r2SCAN meta-GGA run on orthorhombic Y2Au3Al4Sn (#21), Ga atom occupying an Al lattice site (Ga_Al) (site 1 of 3), 1 out of 12 finished: lattice constant a = 6.061 Å, lattice constant b = 6.061 Å, lattice constant c = 10.95 Å, mean distance from the doped site to its 4 nearest neighbours = 2.592 Å, change in volume per atom = 0.043 %
r2SCAN+rVV10 run on Cu5Al4 (I4/mmm) finished: density of states within about 0.4 eV of the Fermi level = 0.282 states/eV per atom
MACE-MPA-0 (machine-learned potential) run on orthorhombic ZrCuSn (#62) finished: volume = 19.1 Å³ per atom
r2SCAN meta-GGA run on trigonal carborundum (SiC) (#156), Rh atom occupying a Si lattice site (Rh_Si) (site 5 of 5), 1 out of 20 finished: substitution energy = 4.23 eV